Calculated properties

Crystal, Symmetry, Case, Functional, Remark, Result
BaP4Te2, Pnma, "(101) surface plane, terminated by a half layer of Te over Ba, from the bulk band edges", HSE06, -, IP 4.9 eV
ordered zinc-blende InGaAs2, -, "interstitial iron diffusion, +1 charge state, unpaired electrons: 3", r2SCAN, "The search reached its limit of time before it had tried every likely hop, so a lower path is likelier than usual", E_m in the (0 0 1) plane 0.35 eV
SrSi0.375Ge0.625O3, C2/c, random alloy, r2SCAN, -, volume per atom 16 Å³ per atom
monoclinic zirconium dioxide, -, chlorine-for-oxygen substitution next to a missing zirconium atom, HSE06, Cl_O–v_Zr(0) can rearrange into a lower defect; the host may rearrange around Cl_O–v_Zr(0); Cl_O–v_Zr can rearrange into a lower defect; the host may rearrange around v_Zr(0); v_Zr can rearrange into a lower defect, "binding energy E_b (neutral pair from neutral constituents, > 0 is attractive) 5.34 eV"